First-principles data

We ran r²SCAN on an O atom (bonded to 2 Ga and 1 Zn; 3.13 Å from the defect) at an O vacancy (charge +2; the missing O was bonded to 1 In, 1 Ga and 2 Zn; nearest metals Zn at 2.1 Å, In at 2.2 Å, Zn at 2.3 Å, Ga at 2.6 Å and Ga at 3.6 Å) in non-crystalline InGaZnO₄ formed by cooling at 3 kelvin per picosecond (remark: such values missed their lab check; a learned potential made the glass; includes a lasting rearrangement of the glass) and found that its oxygen-17 quadrupolar coupling C_Q is 6.26 MHz and its electric field gradient asymmetry parameter is 0.41.